| compound | case | method | remark | d$_{avg}$ of the bonds involved in the stretching mode [Å] | Cartesian interatomic force constant along the bond [eV/Å²] | H-bond length d(H···O) [Å] |
|---|---|---|---|---|---|---|
| a-SiO$_{2}$ with 4.1 surface OH sites per nm² | band of the O-H stretch of hydrogen-bonded OH bonded to Si (the lower in wavenumber of 2 such; one mode per cell) at the reacting site before the step O-H* + (O)2Hf(C5H5)(NMe2)* → (O)3Hf(C5H5)* + HNMe2 (earlier: HfCp(NMe2)3 binds at O-H and loses NMe2 as HNMe2, then the grafted group loses NMe2 as HNMe2 to another O-H), simulation cell of 1.5 nm² | r2SCAN+rVV10 | one small patch, and a learned potential made the glass | 0.980 | 40.2 | 1.66 |